Relaxed structures from a DFT study of TiI4 adsorbed on Al-terminated γ-TiAl(110) precovered with 3.7 CH3CH(CH2)CH3 per nm²

They can include metastable forms and reference structures, such as a clean host or a free molecule. Learned potentials proposed many of the starting structures, and made any amorphous part.

A slab (Al48C20H45Ti36), relaxed in rev-vdW-DF2 with the first 48 atoms held:
149
Lattice="12.1905 0 0 -4.0635 11.2331 0 0 0 32.5" pbc="T T F"
Al 0 1.404 6
Al 4.064 1.404 6
Al 8.127 1.404 6
Al 0 4.212 6
Al 4.064 4.212 6
Al 8.127 4.212 6
Al 0 7.021 6
Al 4.064 7.021 6
Al 8.127 7.021 6
Al 0 9.829 6
Al 4.064 9.829 6
Al 8.127 9.829 6
Ti 2.032 0 7.404
Ti 6.095 0 7.404
Ti 10.159 0 7.404
Ti 2.032 2.808 7.404
Ti 6.095 2.808 7.404
Ti 10.159 2.808 7.404
Ti -2.032 5.617 7.404
Ti 2.032 5.617 7.404
Ti 6.095 5.617 7.404
Ti -2.032 8.425 7.404
Ti 2.032 8.425 7.404
Ti 6.095 8.425 7.404
Al 0 1.404 8.808
Al 4.064 1.404 8.808
Al 8.127 1.404 8.808
Al 0 4.212 8.808
Al 4.064 4.212 8.808
Al 8.127 4.212 8.808
Al 0 7.021 8.808
Al 4.064 7.021 8.808
Al 8.127 7.021 8.808
Al 0 9.829 8.808
Al 4.064 9.829 8.808
Al 8.127 9.829 8.808
Ti 2.032 0 10.212
Ti 6.095 0 10.212
Ti 10.159 0 10.212
Ti 2.032 2.808 10.212
Ti 6.095 2.808 10.212
Ti 10.159 2.808 10.212
Ti -2.032 5.617 10.212
Ti 2.032 5.617 10.212
Ti 6.095 5.617 10.212
Ti -2.032 8.425 10.212
Ti 2.032 8.425 10.212
Ti 6.095 8.425 10.212
Al 4.062 1.404 11.623
Al 8.109 1.386 11.609
Al 4.059 4.222 11.646
Al 8.131 4.216 11.585
Al -0.003 7.016 11.626
Al 8.151 7.044 11.602
Al -0.003 9.828 11.613
Al 4.056 9.78 11.601
Al 8.141 9.883 11.627
Al 0.016 1.427 11.716
Al 0.001 4.192 11.654
Al 4.038 6.996 11.687
Ti 10.088 0.003 13.023
Ti 6.143 2.806 12.984
Ti 10.054 2.801 13.034
Ti 6.159 5.628 12.969
Ti 10.125 5.621 13.01
Ti 6.13 8.441 12.959
Ti 2.064 11.14 13.014
Ti 2 8.356 13.115
Ti -2.054 8.513 13.058
Ti 2.08 0.063 13.164
Ti 2.125 2.846 13.215
Ti 1.962 5.559 13.179
Al 4.306 1.41 14.349
Al -0.18 4.142 14.335
Al 8.113 4.235 14.307
Al 4.284 4.287 14.335
Al 8.145 7.053 14.333
Al 4.161 9.734 14.278
Al 0.023 9.824 14.286
Al 8.028 9.892 14.321
Al -0.183 7.01 14.359
Al 8.076 1.396 14.716
Al 11.061 1.442 15.128
H 2.434 6.082 15.145
C 1.781 7.013 15.123
Al 5.312 7.014 15.122
H 2.513 7.885 15.055
H 1.666 0.539 15.196
C 2.393 1.406 15.222
H 1.755 2.335 15.294
H 6.557 0.399 16.405
H 4.269 1.127 16.422
H 0.044 7.21 16.513
C 7.561 0.825 16.613
C 3.164 1.276 16.601
C 1.165 7.127 16.576
H 10.128 3.943 16.742
H 1.376 9.301 16.705
H 7.337 8.804 16.845
H -1.249 10.354 16.759
H 4.13 11.175 16.845
H 3.377 3.431 16.886
H 1.092 4.974 16.863
H 7.434 3.671 16.953
C 11.239 1.417 17.126
H 5.833 2.942 17.135
C 5.215 6.995 17.123
C 1.619 8.399 17.291
C 2.742 0.03 17.38
H -0.202 0.649 17.387
H 0.272 3.159 17.368
C 1.425 5.873 17.404
H 5.925 6.203 17.439
H 4.219 6.607 17.397
H 2.709 8.392 17.437
H 10.278 1.006 17.49
C 3.074 2.537 17.456
H 4.938 9.122 17.451
C 6.815 3.052 17.624
H 2.498 5.753 17.616
H 1.697 0.121 17.712
H 2.046 2.693 17.807
C 10.473 3.789 17.778
C 7.463 1.691 17.878
C -0.617 2.727 17.863
C 5.5 8.285 17.916
C 6.984 8.655 17.879
H 8.486 1.872 18.247
H -1.356 4.758 18.158
H 3.729 2.454 18.336
H 7.593 7.848 18.324
H 1.135 8.484 18.276
H -0.687 11.129 18.27
H 9.601 3.505 18.386
H 0.889 5.92 18.364
H 7.181 9.583 18.438
H 6.67 3.617 18.56
H 5.678 0.727 18.682
C 6.719 0.933 18.986
H 3.136 11.196 19.192
C -0.26 2.469 19.332
H 0.571 1.754 19.43
H 3.955 7.933 19.43
C 5.03 8.162 19.371
H 0.028 3.399 19.85
H 6.689 1.508 19.927
H 11.063 2.043 19.862
H 5.573 7.349 19.88
H 5.21 9.094 19.932
